First-principles data

| Formula | Symmetry | Theory | Remark | Result |
|---|---|---|---|---|
| LaSiP3 | P21/c | HSE06 + spin-orbit coupling | - | relaxation-time-normalized electrical conductivity of the undoped crystal along its most conductive axis at 900 K 0.0061 ×10¹⁸ per Ω m s; σ_2/τ (undoped, 900 K) 0.0060 ×10¹⁸ per Ω m s; electrical conductivity divided by relaxation time (undoped, third-best conducting axis, 900 K) 0.0017 ×10¹⁸ per Ω m s |
| PdPt3Se8 | R-3m, #166 | r2SCAN + spin-orbit coupling | The undoped crystal's own electrons and holes change the coefficient by 10 μV/K or more up to 10²⁰ per cm³ at 300 K, up to 10²⁰ at 600 K and up to 10²¹ at 900 K, and the second set's often at heavier doping and lower temperature too. Those values, of which some even have their sign reversed, hang on the overlap, and on giving electrons and holes the same relaxation time. r2SCAN can close a real gap. HSE06 gives these bands a gap of 0.06 eV | σ/τ (undoped, 300 K) 7.8 ×10¹⁸ per Ω m s; σ/τ (undoped, 600 K) 12 ×10¹⁸ per Ω m s; σ/τ (undoped, 900 K) 18 ×10¹⁸ per Ω m s |
| Lu3BiO3 | C2/m | r2SCAN + spin-orbit coupling | The undoped crystal's own electrons and holes change the coefficient by 10 μV/K or more up to 10¹⁸ per cm³ at 300 K, up to 10¹⁹ at 600 K and up to 10²⁰ at 900 K, and the second set's often at heavier doping and lower temperature too. Those values hang on the gap, and on giving electrons and holes the same relaxation time. r2SCAN usually makes a gap too narrow. HSE06 gives these bands a gap of 0.48 eV | σ/τ (undoped, 300 K) 0.077 ×10¹⁸ per Ω m s; σ/τ (undoped, 600 K) 2.2 ×10¹⁸ per Ω m s; σ/τ (undoped, 900 K) 7.6 ×10¹⁸ per Ω m s |
| LaAlTe2 | Pm, #6 | r2SCAN + spin-orbit coupling | The undoped crystal's own electrons and holes change the coefficient by 10 μV/K or more up to 10¹⁸ per cm³ at 600 K and up to 10¹⁹ at 900 K, and the second set's often at heavier doping and lower temperature too. Those values hang on the gap, and on giving electrons and holes the same relaxation time. r2SCAN usually makes a gap too narrow. HSE06 gives these bands a gap of 0.56 eV | relaxation-time-normalized electrical conductivity of the undoped crystal along its most conductive axis at 300 K 0.00027 ×10¹⁸ per Ω m s; relaxation-time-normalized electrical conductivity of the undoped crystal along its most conductive axis at 600 K 0.078 ×10¹⁸ per Ω m s; relaxation-time-normalized electrical conductivity of the undoped crystal along its most conductive axis at 900 K 0.70 ×10¹⁸ per Ω m s; σ_2/τ (undoped, 300 K) 0.00015 ×10¹⁸ per Ω m s; σ_2/τ (undoped, 600 K) 0.043 ×10¹⁸ per Ω m s; σ_2/τ (undoped, 900 K) 0.40 ×10¹⁸ per Ω m s |
| MgPtAu2O4 | P2/m, #10 | r2SCAN + spin-orbit coupling | The undoped crystal's own electrons and holes change the coefficient by 10 μV/K or more up to 10¹⁹ per cm³ at 300 K, up to 10¹⁹ at 600 K and up to 10²⁰ at 900 K, and the second set's often at heavier doping and lower temperature too. Those values hang on the gap, and on giving electrons and holes the same relaxation time. r2SCAN usually makes a gap too narrow. HSE06 gives these bands a gap of 0.75 eV | electrical conductivity divided by relaxation time (undoped, third-best conducting axis, 300 K) 0.10 ×10¹⁸ per Ω m s; electrical conductivity divided by relaxation time (undoped, third-best conducting axis, 600 K) 0.75 ×10¹⁸ per Ω m s; electrical conductivity divided by relaxation time (undoped, third-best conducting axis, 900 K) 1.9 ×10¹⁸ per Ω m s |
| 4H-tin diselenide | - | HSE06 + spin-orbit coupling | - | σ/τ (undoped, 600 K) 0.00066 ×10¹⁸ per Ω m s; σ/τ (undoped, 900 K) 0.034 ×10¹⁸ per Ω m s |
| ruarsite (RuAsS) | - | HSE06 + spin-orbit coupling | - | relaxation-time-normalized electrical conductivity of the undoped crystal along its most conductive axis at 900 K 0.0013 ×10¹⁸ per Ω m s; σ_2/τ (undoped, 900 K) 0.0011 ×10¹⁸ per Ω m s; electrical conductivity divided by relaxation time (undoped, third-best conducting axis, 900 K) 0.0011 ×10¹⁸ per Ω m s |
| Mg3PN | P4/mbm | r2SCAN + spin-orbit coupling | - | σ/τ (undoped, 900 K) 3.3e-05 ×10¹⁸ per Ω m s |
| ScIrGe | Pnma, #62 | r2SCAN + spin-orbit coupling | The undoped crystal's own electrons and holes change the coefficient by 10 μV/K or more up to 10²¹ per cm³ at 300 K, up to 10²¹ at 600 K and up to 10²¹ at 900 K, and the second set's often at heavier doping and lower temperature too. Those values, of which some even have their sign reversed, hang on the overlap, and on giving electrons and holes the same relaxation time. HSE06 gives these bands no gap | σ/τ (undoped, 300 K) 53 ×10¹⁸ per Ω m s; σ/τ (undoped, 600 K) 56 ×10¹⁸ per Ω m s; σ/τ (undoped, 900 K) 60 ×10¹⁸ per Ω m s |
| Ag2SiTe3 | Cmc21, #36 | r2SCAN + spin-orbit coupling | The undoped crystal's own electrons and holes change the coefficient by 10 μV/K or more up to 10¹⁹ per cm³ at 900 K, and the second set's often at heavier doping and lower temperature too. Those values hang on the gap, and on giving electrons and holes the same relaxation time. r2SCAN usually makes a gap too narrow. HSE06 gives these bands a gap of 1.12 eV | conductivity-to-relaxation-time ratio (undoped, a direction, 600 K) 0.0022 ×10¹⁸ per Ω m s; conductivity-to-relaxation-time ratio (undoped, a direction, 900 K) 0.053 ×10¹⁸ per Ω m s; intrinsic b-axis conductivity normalised by the relaxation time τ at 600 K 0.0022 ×10¹⁸ per Ω m s; intrinsic b-axis conductivity normalised by the relaxation time τ at 900 K 0.057 ×10¹⁸ per Ω m s; intrinsic σ/τ along c at 600 K 0.0041 ×10¹⁸ per Ω m s; intrinsic σ/τ along c at 900 K 0.098 ×10¹⁸ per Ω m s |
| Cu2MgGeTe4 | I-42m, #121 | r2SCAN + spin-orbit coupling | The undoped crystal's own electrons and holes change the coefficient by 10 μV/K or more up to 10¹⁸ per cm³ at 300 K, up to 10¹⁹ at 600 K and up to 10²⁰ at 900 K, and the second set's often at heavier doping and lower temperature too. Those values hang on the gap, and on giving electrons and holes the same relaxation time. r2SCAN usually makes a gap too narrow. HSE06 gives these bands a gap of 0.71 eV | conductivity-to-relaxation-time ratio (undoped, a direction, 300 K) 0.020 ×10¹⁸ per Ω m s; conductivity-to-relaxation-time ratio (undoped, a direction, 600 K) 0.51 ×10¹⁸ per Ω m s; conductivity-to-relaxation-time ratio (undoped, a direction, 900 K) 1.9 ×10¹⁸ per Ω m s; intrinsic σ/τ along c at 300 K 0.018 ×10¹⁸ per Ω m s; intrinsic σ/τ along c at 600 K 0.43 ×10¹⁸ per Ω m s; intrinsic σ/τ along c at 900 K 1.5 ×10¹⁸ per Ω m s |
| Bi3SbTe6 | R-3m, #166 | r2SCAN + spin-orbit coupling | The undoped crystal's own electrons and holes change the coefficient by 10 μV/K or more up to 10¹⁹ per cm³ at 300 K, up to 10²⁰ at 600 K and up to 10²⁰ at 900 K, and the second set's often at heavier doping and lower temperature too. Those values hang on the gap, and on giving electrons and holes the same relaxation time. r2SCAN usually makes a gap too narrow. HSE06 gives these bands a gap of 0.12 eV | conductivity-to-relaxation-time ratio (undoped, a direction, 300 K) 0.73 ×10¹⁸ per Ω m s; conductivity-to-relaxation-time ratio (undoped, a direction, 600 K) 4.6 ×10¹⁸ per Ω m s; conductivity-to-relaxation-time ratio (undoped, a direction, 900 K) 9.8 ×10¹⁸ per Ω m s; intrinsic σ/τ along c at 300 K 0.21 ×10¹⁸ per Ω m s; intrinsic σ/τ along c at 600 K 1.2 ×10¹⁸ per Ω m s; intrinsic σ/τ along c at 900 K 2.7 ×10¹⁸ per Ω m s |
| tetragonal TlInSe2 | I4/mcm | HSE06 + spin-orbit coupling | - | σ/τ (undoped, 600 K) 0.00058 ×10¹⁸ per Ω m s; σ/τ (undoped, 900 K) 0.019 ×10¹⁸ per Ω m s |
| YWC2 | Pnma, #62 | HSE06 + spin-orbit coupling | - | σ/τ (undoped, 300 K) 210 ×10¹⁸ per Ω m s; σ/τ (undoped, 600 K) 210 ×10¹⁸ per Ω m s; σ/τ (undoped, 900 K) 210 ×10¹⁸ per Ω m s |
| α-LaS2 | P21/c | r2SCAN + spin-orbit coupling | The undoped crystal's own electrons and holes change the coefficient by 10 μV/K or more up to 10¹⁸ per cm³ at 900 K, and the second set's often at heavier doping and lower temperature too. Those values hang on the gap, and on giving electrons and holes the same relaxation time. r2SCAN usually makes a gap too narrow. HSE06 gives these bands a gap of 1.33 eV | σ/τ (undoped, 600 K) 0.00082 ×10¹⁸ per Ω m s; σ/τ (undoped, 900 K) 0.029 ×10¹⁸ per Ω m s |
| Sr5Ge3 | I4/mcm | r2SCAN + spin-orbit coupling | The undoped crystal's own electrons and holes change the coefficient by 10 μV/K or more up to 10²¹ per cm³ at 300 K, up to 10²¹ at 600 K and up to 10²¹ at 900 K, and the second set's often at heavier doping and lower temperature too. Those values, of which some even have their sign reversed, hang on the overlap, and on giving electrons and holes the same relaxation time. r2SCAN can close a real gap. HSE06 gives these bands no gap | conductivity-to-relaxation-time ratio (undoped, a direction, 300 K) 36 ×10¹⁸ per Ω m s; conductivity-to-relaxation-time ratio (undoped, a direction, 600 K) 39 ×10¹⁸ per Ω m s; conductivity-to-relaxation-time ratio (undoped, a direction, 900 K) 43 ×10¹⁸ per Ω m s; intrinsic σ/τ along c at 300 K 7.5 ×10¹⁸ per Ω m s; intrinsic σ/τ along c at 600 K 9.0 ×10¹⁸ per Ω m s; intrinsic σ/τ along c at 900 K 11 ×10¹⁸ per Ω m s |
| CsK2Sb | Fm-3m | HSE06 + spin-orbit coupling | - | σ/τ (undoped, 900 K) 0.00049 ×10¹⁸ per Ω m s |
| Sr2CaP4 | Fdd2, #43 | HSE06 + spin-orbit coupling | - | σ/τ (undoped, 900 K) 0.0013 ×10¹⁸ per Ω m s |
| HgCd3Te4 | I-42m, #121 | r2SCAN + spin-orbit coupling | The undoped crystal's own electrons and holes change the coefficient by 10 μV/K or more up to 10¹⁸ per cm³ at 600 K and up to 10¹⁹ at 900 K, and the second set's often at heavier doping and lower temperature too. Those values hang on the gap, and on giving electrons and holes the same relaxation time. r2SCAN usually makes a gap too narrow. HSE06 gives these bands a gap of 0.87 eV | conductivity-to-relaxation-time ratio (undoped, a direction, 300 K) 4.9e-05 ×10¹⁸ per Ω m s; conductivity-to-relaxation-time ratio (undoped, a direction, 600 K) 0.020 ×10¹⁸ per Ω m s; conductivity-to-relaxation-time ratio (undoped, a direction, 900 K) 0.19 ×10¹⁸ per Ω m s; intrinsic σ/τ along c at 300 K 4.9e-05 ×10¹⁸ per Ω m s; intrinsic σ/τ along c at 600 K 0.020 ×10¹⁸ per Ω m s; intrinsic σ/τ along c at 900 K 0.18 ×10¹⁸ per Ω m s |
| BiSeI | Pnma | HSE06 + spin-orbit coupling | - | conductivity-to-relaxation-time ratio (undoped, a direction, 900 K) 0.0011 ×10¹⁸ per Ω m s; intrinsic b-axis conductivity normalised by the relaxation time τ at 900 K 0.0055 ×10¹⁸ per Ω m s; intrinsic σ/τ along c at 900 K 0.0018 ×10¹⁸ per Ω m s |
| SbSe | Imm2, #44 | HSE06 + spin-orbit coupling | - | σ/τ (undoped, 300 K) 1.2 ×10¹⁸ per Ω m s; σ/τ (undoped, 600 K) 5.1 ×10¹⁸ per Ω m s; σ/τ (undoped, 900 K) 11 ×10¹⁸ per Ω m s |
| Cu3VSe2S2 | Cmm2, #35 | r2SCAN + spin-orbit coupling | The undoped crystal's own electrons and holes change the coefficient by 10 μV/K or more up to 10¹⁸ per cm³ at 900 K, and the second set's often at heavier doping and lower temperature too. Those values hang on the gap, and on giving electrons and holes the same relaxation time. r2SCAN usually makes a gap too narrow. HSE06 gives these bands a gap of 1.77 eV | conductivity-to-relaxation-time ratio (undoped, a direction, 600 K) 0.00056 ×10¹⁸ per Ω m s; conductivity-to-relaxation-time ratio (undoped, a direction, 900 K) 0.031 ×10¹⁸ per Ω m s; intrinsic b-axis conductivity normalised by the relaxation time τ at 600 K 0.00055 ×10¹⁸ per Ω m s; intrinsic b-axis conductivity normalised by the relaxation time τ at 900 K 0.032 ×10¹⁸ per Ω m s; intrinsic σ/τ along c at 600 K 0.00050 ×10¹⁸ per Ω m s; intrinsic σ/τ along c at 900 K 0.028 ×10¹⁸ per Ω m s |
| Cu2ZrSe2S | C2/m, #12 | r2SCAN + spin-orbit coupling | The undoped crystal's own electrons and holes change the coefficient by 10 μV/K or more up to 10¹⁸ per cm³ at 600 K and up to 10¹⁹ at 900 K, and the second set's often at heavier doping and lower temperature too. Those values, of which some even have their sign reversed, hang on the gap, and on giving electrons and holes the same relaxation time. r2SCAN usually makes a gap too narrow. HSE06 gives these bands a gap of 1.15 eV | σ/τ (undoped, 300 K) 1.1e-05 ×10¹⁸ per Ω m s; σ/τ (undoped, 600 K) 0.014 ×10¹⁸ per Ω m s; σ/τ (undoped, 900 K) 0.20 ×10¹⁸ per Ω m s |
| Al2SbAs | P-4m2 | HSE06 + spin-orbit coupling | - | σ/τ (undoped, 600 K) 3.5e-05 ×10¹⁸ per Ω m s; σ/τ (undoped, 900 K) 0.0030 ×10¹⁸ per Ω m s |